Calculated properties

hydroxylated monoclinic HfO2(001), with 7.6 bridging OH per nm², band of the bend of OH bonded to two Hf (the highest in wavenumber of 4 such; one mode per cell) at the reacting site after the step O-H* + HfCl4 → O-HfCl3* + HCl, 1.1 nm² cell / GGA-PBEsol (remark: such values missed their lab check in r2SCAN+rVV10; the product may have lower forms) / wave number (harmonic) 1245 cm^-1
hydroxylated (101) face of α-cristobalite SiO2 with 4.9 OH nm⁻² present as single silanols, gain peak (mostly the umbrella of CH3 bonded to Si) in the infrared difference spectrum (after less before, reacting groups only, field normal to the surface, 20 cm-1 line width) of the step O-H* + SiMe3(OEt) → O-SiMe2(OEt)* + CH4, cell area 1.6 nm² / r2SCAN+rVV10 (remark: not checked against measurements; the product may have lower forms) / increase in IIR per cell, reported as one line of the same peak amplitude 38 km/mol
reaction Ru(chd)(CO)3* → Ru(CO)3* + chd* on Al-terminated RuAl(100) precovered with 14.9 Al per nm², 1.61 nm² cell, chd: 1,3-cyclohexadiene / harmonic transition-state theory on RPBE//rev-vdW-DF2 (remark: the surface itself rearranges; the layer is metastable; DFT didn't follow the whole path; may be too fast, as any rise to the separated fragments isn't counted; the reactant is unbound in this method, so this means little) / log10 kf(200 °C) in s⁻¹ -1.0 / log10 kf(300 °C) in s⁻¹ 1.2 / log10 kf(400 °C) in s⁻¹ 2.8
NbSi2 [P6222] / r2SCAN+rVV10 on rescaled r2SCAN geometries / formation energy per atom -0.56 eV atom⁻¹; vs observed: formation enthalpy -32.1 kcal/mol (298 K)
aqueous-phase oxidation of the Ge-H bond in the GeH2(GeH3)-H cluster model of Ge by the ClO⁻ anion, one-step oxidation, [etchant] = 1 M, 3 extra explicit H2O / PBE0-D3(BJ)/SMD//B3LYP-D4 (remark: this method missed its lab check) / reactant-complex free energy at 25 °C, referenced to the free reactants 31.0 kJ/mol / Gibbs energy of the transition state relative to the separated reactants (Ge-O forms, H-O forms, Ge-H breaks and O-Cl breaks, 25 °C) 105.7 kJ/mol / free energy of the product complex with respect to the isolated reactants at 25 °C -311.8 kJ/mol
P21/c Hf0.5Zr0.5O2 with C substituting on 1.56% of anion sites, charge-balanced by O vacancies at 1.56% site concentration, unstressed, disorder represented by a single Hf16Zr16CO62 quasirandom cell / HSE06 hybrid DFT (remark: not checked against measurements) / pseudocubic short-axis length 5.146 Å / intermediate edge length of the pseudocubic cell 5.189 Å / max(apc, bpc, cpc) 5.321 Å
OH-terminated amorphous Al2O3 (7.2 OH nm⁻²), intact adsorbed hexafluorobutadiene, coverage = 0.90/nm2 / r2SCAN on r2SCAN+rVV10 geometries (remark: one small patch, and a learned potential made the glass; the surface is metastable, as it has a lower form) / adsorbate-induced vacuum level shift relative to the adsorbate-free surface 0.17 eV
hydroxylated anatase TiO2(001) at a terminal OH coverage of 4.7 nm⁻², C atom (bonded to 2 H, N and C) of intact adsorbed BuNH2, coverage = 0.78/nm2 / HSE06 ΔSCF on r2SCAN+rVV10 geometries (remark: not checked against measurements; the real surface's full reconstruction is left out; at best metastable, as a reacted form is lower) / core-level C 1s binding-energy shift (relative to C bonded to 2 H, N and C in gaseous BuNH2) 0.21 eV
ZnEt2 adsorbed on GaN(0001), with three F for every four top Ga atoms, 0.95 intact molecules per nm² / r2SCAN+rVV10 (remark: not checked against measurements; the slab has an unscreened polarization field; at best metastable, as a reacted form is lower in r2SCAN+rVV10; a bond of the surface opens) / adsorption energy, negative when adsorption is favourable -2.51 eV
one H2 molecule on a freestanding defect-free 1H-MoS2 single layer, bound by physisorption / r2SCAN+rVV10 / total spin moment Ms 0.00 μB
ordered Ga0.75Al0.25P [P-43m], Rh at the Ga position (RhGa), ordered alloy, under the most favorable growth conditions for the defect, Δμ_Rh = -1.3 eV and Δμ_Ga = -0.59 eV relative to the elemental phases / r2SCAN with HSE06 band edges (remark: not checked against measurements) / defect formation energy at the valence band maximum (q = +2) 1.70 eV / defect formation energy at the valence band maximum (q = -1) 3.72 eV / defect formation energy at the valence band maximum (q = -2) 5.76 eV / defect formation energy at the valence band maximum (q = -3) 8.36 eV
wurtzite AlN, vacancy–Ge complex (VN–GeAl), total spin moment of 1 μB in the -1 charge state and 0 μB in the -2 charge state, with a metastable structure in the -1 charge state / HISS + one-dimensional multiphonon theory with HSE06 coupling (remark: one charge is never the lowest (negative U); other routes probably dominate; depends on where the coupling is taken; such values missed their lab check badly, and real capture can be far faster) / direct multiphonon electron capture cross-section at 300 K, charge state -1 8.6e-22 cm²
aqueous [Zn(NH2OH)3(H2O)3]²⁺, octahedral, singlet, ligand bound by 1 O on N and 2 amine N, protonated at O on N ×2 and amine N; ligand, in any protonation state: hydroxylamine / B3LYP-D4/C-PCM with no outer waters / bond length from Zn to the ligand's O on N 2.085 Å / r_min(Zn–N_amine) 2.124 Å / longest Zn–N(amine) distance of the ligand 2.155 Å / length of the shortest Zn–OH₂ bond 2.168 Å / longest Zn–water bond distance 2.238 Å
tetragonal (P42/nmc) Hf0.5Zr0.5O2 co-doped with 3.12 at.% Ba and 6.25 at.% Ta (cation basis), unstressed, disorder represented by a single Zr15Hf14Ta2BaO64 quasirandom cell / r2SCAN meta-GGA (remark: the same calculation in r2SCAN+rVV10 missed its lab check; the tetragonal cell is distorted, and is tetragonal only on average) / total energy difference with respect to the polar Pca2_1 polymorph 29.5 meV per formula unit
hexagonal La2O3, N–N complex (NO–NO), charge +1, spin 1/2, on the O site with 6 La at a mean 2.73 Å and the O site with 4 La at a mean 2.39 Å, about Cs symmetry, nucleus: La with 2 N at 2.34 to 2.70 Å and 5 O at 2.35 to 3.01 Å, 2.7 Å from the atom with the most spin, mean of 2 alike / HSE06 hybrid DFT (remark: this charge is never the stable one; the isotropic part lacks core polarization) / ¹³⁹La isotropic hyperfine coupling constant -2.59 MHz / ¹³⁹La dipolar hyperfine term A_dip (A∥ = A_iso + 2A_dip) 4.71 MHz
Ga2O3 (amorphous), Ga atom (with a share of the trapped electrons; neighbours O at 1.88, 1.94 and 1.94 Å; nearest metal Ga at 2.41 Å; 3.41 Å from the defect) at interstitial H (charge -1; as a hydroxyl; nearest metals Ga at 2.4 Å, Ga at 2.5 Å, Ga at 2.7 Å, Ga at 3.3 Å and Ga at 3.3 Å) / LAK on r2SCAN geometries (remark: such values missed their lab check; a learned potential made the glass; metals trap two of the electrons; includes a lasting rearrangement of the glass) / nuclear quadrupole coupling constant C_Q of ⁷¹Ga 27.1 MHz / EFG asymmetry parameter η 0.82